DFT results

wurtzite AlN in P63mc, interstitial N, charge 0, spin 1/2, about Cs symmetry, nucleus: N with 1 N at 1.36 Å and 2 Al at 1.83 to 1.84 Å, part of the defect and with the most spin | hybrid DFT (HSE06) | ¹⁴N HFC principal value Aii (lowest in magnitude): -11.6 MHz | ¹⁴N A-tensor eigenvalue of intermediate magnitude: -12.2 MHz | ¹⁴N HFC tensor principal value of greatest magnitude: 83.8 MHz | core-polarization correction to the ¹⁴N Fermi-contact hyperfine coupling: -31.4 MHz
the 180° domain wall on (010) in polar orthorhombic (Pca21) ZrO2, with the tetragonal pattern reversed and the polar layers shifted by half a cell, strained across the polar axis by -1.5% along a and 0% along b | r2SCAN+rVV10 (remark: not checked against measurements) | computed band gap Eg (of a single domain, on the supercell's k-mesh): 4.43 eV | computed band gap Eg (with the walls, on the supercell's k-mesh): 4.26 eV | VBM shift relative to a single domain: 0.07 eV | conduction-band edge shift relative to a single domain: -0.09 eV